Calculated properties

Compound & Space group & Theory & Result \\
\hline
UTiB4 & P6/mmm & DFT (r2SCAN) & density 9.29 g cm⁻³; energy above the convex hull of competing phases -7 meV atom⁻¹; E$_{coh}$ 6.68 eV/atom; total DOS at the Fermi energy 0.45 per eV per atom \\
TiMnPd$_2$ & No. 123 & DFT (r2SCAN) & density 8.82 g cm⁻³; E$_{coh}$ 4.56 eV/atom; total DOS at the Fermi energy 0.823 per eV per atom \\